{"formula": "1T-RhTe2", "sg": "P-3m1", "case": "(11-20) surface, 9.8 Å film", "xc": "DFT-PBEsol", "DOS within ~0.2 eV of EF [states/eV per atom]": 0.612}
{"formula": "HP3-silicon disulfide (110) surface", "case": "d_slab = 14.0 Å", "xc": "PBEsol+D3(BJ)", "remark": "doubtful: it includes the strain energy of another functional's geometry", "surface energy [J/m²]": 0.84}
{"formula": "InGa₂AsSb₂ (11-20) surface", "sg": "P3m1, no. 156", "case": "d_slab = 4.3 Å", "xc": "DFT-PBEsol", "surface energy [J/m²]": 0.39}
{"formula": "PdTl₂Cl₄", "sg": "P4/mmm, no. 123", "case": "Zn substitutional on Tl, sublattice concentration 1/8", "xc": "DFT-PBE", "energy of substitution [eV]": 0.99}
{"formula": "Zr₂PbMgS₆", "sg": "Pm, no. 6", "xc": "HSE06@PBE", "calculated widest band gap in the vicinity of the Fermi level [eV]": 2.531, "calculated HOMO-LUMO energy gap ΔEHL [eV]": 2.531}
{"formula": "Zr₅HfN₆ (100) surface", "sg": "C2/m, no. 12", "case": "d_slab = 13.8 Å", "xc": "PET-OMat-S (machine-learned potential)", "surface energy [J/m²]": 1.21}
{"formula": "CrTiC₂ (11-20) surface", "sg": "R-3m, no. 166", "case": "d_slab = 7.3 Å", "xc": "DFT-PBEsol", "remark": "doubtful", "DOS within ~0.2 eV of EF [states/eV per atom]": 0.560}
{"formula": "B2 MnPd", "sg": "Pm-3m", "case": "(110) surface, 8.7 Å film", "xc": "DFT (r2SCAN)", "remark": "not the ground state; doubtful: it includes the strain energy of another functional's geometry", "surface energy [J/m²]": 1.38}
{"formula": "YAuS₂", "sg": "P3m1, no. 156", "xc": "DFT-PBE", "unit cell dimension a [angstrom]": 4.464, "c-axis lattice parameter [angstrom]": 5.720, "volumetric mass density [g/cm³]": 5.888, "average nearest-neighbor distance [angstrom]": 2.581, "shortest interatomic contact [angstrom]": 2.545}
{"formula": "InGaSSe", "sg": "R3m", "case": "sheet, 1 layer", "xc": "HSE06@PBE", "remark": "doubtful", "conduction band minimum below the vacuum level [eV]": 3.70}
{"formula": "Al₃Ga₅N₃Sb₅", "sg": "P3m1, no. 156", "xc": "DFT-PBE", "remark": "doubtful: it includes the strain energy of another functional's geometry", "formation energy from the elements [eV/atom]": 0.07}
{"formula": "α-quartz GeO2", "sg": "P3221", "case": "(0001) surface, 7.7 Å film", "xc": "DFT (r2SCAN)", "remark": "doubtful: it includes the strain energy of another functional's geometry", "surface energy [J/m²]": 0.92}
{"formula": "SnSi2Ge3", "sg": "Imm2", "case": "(010) surface, 12.1 Å film, hydrogen-capped", "xc": "SevenNet-0 (machine-learned potential)", "γ (relative to bulk and molecular H₂) [J/m²]": 0.063}
{"formula": "calcium tungstate (CaWO₄)", "sg": "I4₁/a, no. 88", "case": "(001) facet, d_slab = 8.6 Å", "xc": "HSE06@PBE", "calculated lowest direct bandgap [eV]": 5.812}
{"formula": "Cu₂SrGe₂", "sg": "I4/mmm, no. 139", "xc": "PBE+D3(BJ)", "DOS within ~0.2 eV of EF [states/eV per atom]": 0.313}
{"formula": "MnTiSi₂ (100) surface", "sg": "Pmn2₁, no. 31", "case": "d_slab = 3.8 Å", "xc": "DFT-PBEsol", "average nearest-neighbor distance [angstrom]": 2.411, "film thickness t from the outermost nuclear positions [angstrom]": 2.217, "shortest interatomic contact [angstrom]": 2.349}